Compound; Space group; Case; Theory; Remark; Dislocation binding energy of the defect with charge -1, positive if attractive [eV]
Si; Fd-3m; B replacing Si at the 90° Lomer dislocation, Burgers vector 1/2⟨110⟩, line along ⟨110⟩, glide plane (001), core structure: 5/7 ring, one defect per 15.4 Å of line; HSE06 on r2SCAN geometries; "the same calculation in r2SCAN missed its lab check; may be wrong, to judge by measurements; the crystal between the cell's cores is strongly sheared"; 0.86